Calculated properties

δ-Pd2Al3 [No. 164], biaxially strained by +2% in the (11-20) plane, cell otherwise fixed by WC => density of electronic states g(E) within roughly 0.2 eV on either side of the Fermi level 0.243 states/eV per atom